Simulation summary

r2SCAN run on an N vacancy near the interface of Si3N4 on Si(001), 2.1 Å into the amorphous Si3N4 from interface 1 (remark: one site in one model; a lower state of another sort isn't counted; the same calculation in HSE06 missed its lab check) finished: +1/0 CTL with respect to the VBM of Si = 0.31 eV
r2SCAN run on an O vacancy near the interface of ZrO2/SiO2 on Si(001), 0.4 Å into the amorphous SiO2 from interface 3, the second interface of SiO2 with ZrO2, at a site bonded to 1 Si + 2 Zr (remark: one site in one model; one charge is only metastable; the same calculation in HSE06 missed its lab check) finished: +2/0 CTL with respect to the VBM of Si = -0.38 eV
HISS run on O vacancy near an interface of the HfO2/SiO2/Si(110) stack, in a-SiO2, 1.2 Å from the Si(110)/SiO2 interface (top Si face, interface 1), site bonded to 2 Si (remark: one site in one model; a metastable level in HSE06; not converged with the cell's size; the same calculation in HSE06 missed its lab check) finished: +2/+1 CTL with respect to the VBM of Si = 0.27 eV
HISS run on Hf on Si's site near the interface of HfO2 on Si(001), 1.3 Å into the Si from interface 2, the lower (001) face of Si against HfO2, at a site bonded to 4 Si (remark: one site in one model; a metastable level in HSE06; includes a wider rearrangement of the stack; not converged with the cell's size; its depth differs with its charge) finished: +2/+1 CTL with respect to the VBM of Si = 1.38 eV
HISS run on interstitial H near the Si(001)/Si4O5N2 interface, 8.2 Å into Si, measured from interface 2, 2 Si bonds (q = +1), 1 Si bonds (q = -1) (remark: one site in one model; a metastable level in HSE06; its depth differs with its charge; the same calculation in HSE06 missed its lab check) finished: 0/-1 CTL with respect to the VBM of Si = 1.05 eV
TASK run on a Si vacancy near the interface of SiO2 on Si(111), 1.5 Å into the Si from interface 2, at a site bonded to 4 Si (remark: one site in one model; one charge is only metastable; a nearby site is lower; a lower state of another sort isn't counted; includes a wider rearrangement of the stack; the carrier is trapped on other atoms nearby; the same calculation in HSE06 missed its lab check) finished: -1/-2 CTL with respect to the VBM of Si = 1.63 eV
TASK run on interstitial O near the Si(001)/Si2N2O interface, 2.6 Å from interface 2 in a-Si2N2O, bonded to 3 Si for q = 0 and to 3 Si for q = -2 (remark: one site in one model; one charge is only metastable; the same calculation in HSE06 missed its lab check) finished: 0/-2 CTL with respect to the VBM of Si = 1.55 eV